DFT results

crystal; symmetry; case; theory; remark; result
ScV2Ga4 intermetallic; I4/mmm, no. 139; Sc_V (q = 0), supercell of 28 atoms; PBEsol+DMFT; -; "largest lasting moment of a d shell in the paramagnet 0.514 μB; largest instantaneous moment of a d shell 1.982 μB"
Sc2Mo2C3 (scandium molybdenum carbide); C2/m, no. 12; (001) slab, film thickness 5.2 Å; PBEsol+DMFT; -; "largest lasting moment of a d shell in the paramagnet 0.138 μB; largest instantaneous moment of a d shell 1.751 μB; mass enhancement of the quasiparticles 1.065"
RhFeNi2O6; R3; neutral Fe-on-Rh antisite, 40-atom cell; PBEsol+DMFT; -; "largest lasting moment of a d shell in the paramagnet 4.509 μB; largest instantaneous moment of a d shell 4.570 μB"
HfNbAu intermetallic; P4/nmm, no. 129; (100) slab, film thickness 6.8 Å; PBEsol+DMFT; -; "largest lasting moment of a d shell in the paramagnet 0.415 μB; largest instantaneous moment of a d shell 1.858 μB; mass enhancement of the quasiparticles 1.137"
NbCl3I; C2/m, no. 12; Te_Cl (2-fold site), 1/18 substitution; PBEsol+DMFT; -; "largest lasting moment of a d shell in the paramagnet 0.612 μB; largest instantaneous moment of a d shell 1.646 μB"
Mn7FePd6Ni2; C2; -; PBEsol+DMFT; not the ground state; "largest lasting moment of a d shell in the paramagnet 3.848 μB; largest instantaneous moment of a d shell 3.947 μB"
MoCrPt14 intermetallic; P4/mmm, no. 123; Cr_Pt (q = 0) (site 1 of 5), supercell of 32 atoms; PBEsol+DMFT; -; "largest lasting moment of a d shell in the paramagnet 3.722 μB; largest instantaneous moment of a d shell 3.918 μB"
SrCo2Ga9; P6/mmm; -; PBEsol+DMFT; -; "largest lasting moment of a d shell in the paramagnet 0.000 μB; largest instantaneous moment of a d shell 1.347 μB"
V3Se4 (vanadium selenide); C2/m, no. 12; (010) slab, film thickness 5.0 Å; PBEsol+DMFT; not the ground state; "largest lasting moment of a d shell in the paramagnet 2.243 μB; largest instantaneous moment of a d shell 2.605 μB"
D019 Fe3Ga; P6_3/mmc, no. 194; -; PBEsol+DMFT; -; "largest lasting moment of a d shell in the paramagnet 1.465 μB; largest instantaneous moment of a d shell 2.183 μB"
BaAgCrTe3 (barium silver chromium telluride); P2_1/m, no. 11; -; PBEsol+DMFT; -; "largest lasting moment of a d shell in the paramagnet 3.399 μB; largest instantaneous moment of a d shell 3.596 μB"
MnCu3Te4 (manganese copper telluride); P-43m, no. 215; V_Cu (q = 0), supercell of 32 atoms; PBEsol+DMFT; -; "largest lasting moment of a d shell in the paramagnet 3.207 μB; largest instantaneous moment of a d shell 3.462 μB"
MnPdAl2; P4/mmm; (110) surface, 6.0 Å film; PBEsol+DMFT; -; "largest lasting moment of a d shell in the paramagnet 2.961 μB; largest instantaneous moment of a d shell 3.222 μB"
TiMoSi4 (titanium molybdenum silicide); C2/m, no. 12; (100) slab, film thickness 13.5 Å; PBEsol+DMFT; -; "largest lasting moment of a d shell in the paramagnet 0.124 μB; largest instantaneous moment of a d shell 1.711 μB; mass enhancement of the quasiparticles 1.086"
ZrWMoN2; Cc; neutral B interstitial, 30-atom cell; PBEsol+DMFT; -; "largest lasting moment of a d shell in the paramagnet 0.119 μB; largest instantaneous moment of a d shell 1.730 μB"
TaW2Co12; I4/m; -; PBEsol+DMFT; -; "largest lasting moment of a d shell in the paramagnet 0.378 μB; largest instantaneous moment of a d shell 1.494 μB; mass enhancement of the quasiparticles 1.653"